Computed values

At the r²SCAN+rVV10 level, LiPbCeSe3 (P21/m) shows an energy above hull of 65 meV/atom, a cohesive energy of 4.30 eV/atom, a density of 6.12 g/cm³ and a formation energy with spin-orbit coupling of -1.398 eV/atom.
At the r²SCAN+rVV10 level, MoTeS (R3m) shows an energy above hull of 56 meV/atom, a cohesive energy of 4.45 eV/atom, a density of 6.65 g/cm³ and a formation energy with spin-orbit coupling of -0.587 eV/atom.